Calculated properties

DFT-PBE gives Cs3EuCl6 (space group P2_1/c) a largest atom-resolved magnetic moment of 6.17 Bohr magnetons, a spontaneous magnetization of 0.17 T and an energy of the lowest non-ferromagnetic order relative to the ferromagnetic state of 0.0 meV per magnetic atom. DFT (r2SCAN) predicts that GdIr5B3 (space group Pm) has a largest atom-resolved magnetic moment of 7.09 Bohr magnetons, a spontaneous magnetization of 0.00 T, a spin polarization ratio at the Fermi energy (absolute value) of 0.0 % and an energy of the lowest non-ferromagnetic order relative to the ferromagnetic state of 0.0 meV per magnetic atom. r2SCAN+rVV10 predicts that VO (space group Pmmn) has a largest atom-resolved magnetic moment of 2.03 Bohr magnetons, a spontaneous magnetization of 0.00 T and an energy of the lowest non-ferromagnetic order relative to the ferromagnetic state of -476.9 meV per magnetic atom. DFT (r2SCAN) predicts that B19 TiPt (remark: the magnetic order is undecided) has a largest atom-resolved magnetic moment of 0.33 Bohr magnetons, a spontaneous magnetization of 0.00 T, a spin polarization ratio at the Fermi energy (absolute value) of 0.0 % and an energy of the lowest non-ferromagnetic order relative to the ferromagnetic state of -3 meV per magnetic atom. r2SCAN+rVV10 gives NaV2O4 (space group P2/c) (remark: the magnetic order is undecided) a largest atom-resolved magnetic moment of 1.17 Bohr magnetons, a spontaneous magnetization of 0.43 T, a spin polarization ratio at the Fermi energy (absolute value) of 100 % and an energy of the lowest non-ferromagnetic order relative to the ferromagnetic state of 0.0 meV per magnetic atom. DFT (r2SCAN) gives Na3Mn(CO3)As (space group P2_1) a largest atom-resolved magnetic moment of 4.14 Bohr magnetons, a spontaneous magnetization of 0.00 T and an energy of the lowest non-ferromagnetic order relative to the ferromagnetic state of -348 meV per magnetic atom. DFT (r2SCAN) gives BaMnO4 (space group Pnma) (remark: the magnetic order is undecided) a largest atom-resolved magnetic moment of 0.78 Bohr magnetons, a spontaneous magnetization of 0.13 T and a spin polarization ratio at the Fermi energy (absolute value) of 100 %. DFT (r2SCAN) gives RbFeTi2O6 (space group P2/m) a largest atom-resolved magnetic moment of 3.86 Bohr magnetons, a spontaneous magnetization of 0.00 T and an energy of the lowest non-ferromagnetic order relative to the ferromagnetic state of -36 meV per magnetic atom.